Computed values

Cu3NbTe3S (R3m) was studied in r2SCAN, where its maximum directional lattice thermal conductivity at 300 K from the Boltzmann transport equation with r2SCAN equals 5.51 W/(m K).
Ba2BiInSe5 (Cmc21) was studied in r2SCAN+rVV10, where its maximum directional lattice thermal conductivity at 300 K from the Boltzmann transport equation with r2SCAN equals 2.14 W/(m K).
Within r2SCAN, Ba3Hf2O7 (I4/mmm) is found to have a maximum directional lattice thermal conductivity at 300 K from the Boltzmann transport equation with r2SCAN of 5.12 W/(m K) and a r2SCAN isotope effect P = (κ_pure − κ_nat)/κ_nat on the lattice thermal conductivity at 300 K of 0.21 %.
Within r2SCAN+rVV10, Na2Sn4O9 (P-3c1) is found to have a maximum directional lattice thermal conductivity at 300 K from the Boltzmann transport equation with r2SCAN of 9.73 W/(m K).
Within r2SCAN, Cu2MgSiS4 (Pmn2_1) is found to have a maximum directional lattice thermal conductivity at 300 K from the Boltzmann transport equation with r2SCAN of 5.38 W/(m K).
strontium monoaluminate (SrAl2O4) (P2_1/m) was studied in r2SCAN, where its maximum directional lattice thermal conductivity at 300 K from the Boltzmann transport equation with r2SCAN equals 20.57 W/(m K).
Within r2SCAN, CaLu2O4 (Pnma) is found to have a maximum directional lattice thermal conductivity at 300 K from the Boltzmann transport equation with r2SCAN of 5.08 W/(m K).
Within r2SCAN+rVV10, Sr2ZnAsN (P2_1/m) is found to have a maximum directional lattice thermal conductivity at 300 K from the Boltzmann transport equation with r2SCAN of 5.68 W/(m K).
Within r2SCAN, BeAl2SiN4 (I-42m) is found to have a maximum directional lattice thermal conductivity at 300 K from the Boltzmann transport equation with r2SCAN of 118.41 W/(m K).
Ca2AsBr (R-3m) was studied in r2SCAN+rVV10, where its maximum directional lattice thermal conductivity at 300 K from the Boltzmann transport equation with r2SCAN equals 2.32 W/(m K).
Within r2SCAN, wurtzite cadmium(II) selenide (P6_3mc) is found to have a maximum directional lattice thermal conductivity at 300 K from the Boltzmann transport equation with r2SCAN of 7.44 W/(m K).
NaLuTi2O6 (Pmn2_1) was studied in r2SCAN, where its maximum directional lattice thermal conductivity at 300 K from the Boltzmann transport equation with r2SCAN equals 3.81 W/(m K) and its r2SCAN isotope effect P = (κ_pure − κ_nat)/κ_nat on the lattice thermal conductivity at 300 K equals 0.46 %.
Sc3NS3 (Pnma) was studied in r2SCAN, where its maximum directional lattice thermal conductivity at 300 K from the Boltzmann transport equation with r2SCAN equals 5.91 W/(m K).
Within r2SCAN, Al2(CN2)C (P-4m2) (temperature: 300) is found to have a maximum directional lattice thermal conductivity at 300 K from the Boltzmann transport equation with r2SCAN of 62.95 W/(m K), an average lattice thermal conductivity κ_L at 300 K without isotope scattering (Boltzmann transport equation, r2SCAN) of 54.08 W/(m K), a proportion of heat-carrying phonon scattering due to four-phonon interactions in an r2SCAN BTE calculation at 300 K of 24.0 %, a phonon mean free path at 50% cumulative lattice thermal conductivity at 300 K (BTE, r2SCAN) of 58.0 nm, a κ_lat along the a axis at 300 K from the phonon Boltzmann equation in r2SCAN of 62.95 W/(m K) and a lattice thermal conductivity along the b axis at 300 K (BTE, r2SCAN) of 62.95 W/(m K).
Within r2SCAN+D4, silicon monoselenide (SiSe) (Pnma) is found to have a maximum directional lattice thermal conductivity at 300 K from the Boltzmann transport equation with r2SCAN of 7.40 W/(m K).
In2GeSe (I-42d) was studied in r2SCAN+rVV10, where its maximum directional lattice thermal conductivity at 300 K from the Boltzmann transport equation with r2SCAN equals 6.50 W/(m K).
Within r2SCAN+rVV10, Mg2GeS4 (Pnma) is found to have a maximum directional lattice thermal conductivity at 300 K from the Boltzmann transport equation with r2SCAN of 6.27 W/(m K) and an isotope effect P = κ_pure/κ_nat − 1 on the lattice thermal conductivity at 300 K in vdW-corrected r2SCAN of 1.9 %.
Within r2SCAN, RbTbTe2 (R-3m) is found to have a maximum directional lattice thermal conductivity at 300 K from the Boltzmann transport equation with r2SCAN of 2.66 W/(m K) and a r2SCAN isotope effect P = (κ_pure − κ_nat)/κ_nat on the lattice thermal conductivity at 300 K of 0.97 %.
Within r2SCAN+rVV10, InNbO4 (P2/c) is found to have a maximum directional lattice thermal conductivity at 300 K from the Boltzmann transport equation with r2SCAN of 13.00 W/(m K).
Cd2ZrO4 (P4_322) was studied in r2SCAN, where its maximum directional lattice thermal conductivity at 300 K from the Boltzmann transport equation with r2SCAN equals 5.57 W/(m K).
wurtzite aluminium nitride (P6_3mc) was studied in r2SCAN, where its maximum directional lattice thermal conductivity at 300 K from the Boltzmann transport equation with r2SCAN equals 349.62 W/(m K).
Ba3Lu4O9 (R3) was studied in r2SCAN, where its maximum directional lattice thermal conductivity at 300 K from the Boltzmann transport equation with r2SCAN equals 1.63 W/(m K).
Al4SiC4 (P63mc) was studied in r2SCAN, where its maximum directional lattice thermal conductivity at 300 K from the Boltzmann transport equation with r2SCAN equals 32.34 W/(m K).
Within r2SCAN, SrZr(BO3)2 (R-3) is found to have a maximum directional lattice thermal conductivity at 300 K from the Boltzmann transport equation with r2SCAN of 5.25 W/(m K).
SbO(PO4) (P2_12_12_1) was studied in r2SCAN, where its maximum directional lattice thermal conductivity at 300 K from the Boltzmann transport equation with r2SCAN equals 9.96 W/(m K).
calcite-type aluminium orthoborate was studied in r2SCAN+rVV10, where its maximum directional lattice thermal conductivity at 300 K from the Boltzmann transport equation with r2SCAN equals 48.37 W/(m K) and its isotope effect P = κ_pure/κ_nat − 1 on the lattice thermal conductivity at 300 K in vdW-corrected r2SCAN equals 1.49 %.
CuPt-ordered Ga0.5Al0.5As was studied in r2SCAN+rVV10, where its maximum directional lattice thermal conductivity at 300 K from the Boltzmann transport equation with r2SCAN equals 46.19 W/(m K).
Within r2SCAN, HgZnSi2P4 (I-4) is found to have a maximum directional lattice thermal conductivity at 300 K from the Boltzmann transport equation with r2SCAN of 8.84 W/(m K).
Within r2SCAN, Zn3BeS4 (R3m) is found to have a maximum directional lattice thermal conductivity at 300 K from the Boltzmann transport equation with r2SCAN of 19.16 W/(m K).
Ga2CS (I-42d) was studied in r2SCAN, where its maximum directional lattice thermal conductivity at 300 K from the Boltzmann transport equation with r2SCAN equals 29.19 W/(m K).
Al2AsP (R3m) was studied in r2SCAN, where its maximum directional lattice thermal conductivity at 300 K from the Boltzmann transport equation with r2SCAN equals 69.30 W/(m K) and its r2SCAN isotope effect P = (κ_pure − κ_nat)/κ_nat on the lattice thermal conductivity at 300 K equals 0 %.
Within r2SCAN, ordered ZnSe0.75S0.25 (R3m) is found to have a maximum directional lattice thermal conductivity at 300 K from the Boltzmann transport equation with r2SCAN of 15.89 W/(m K).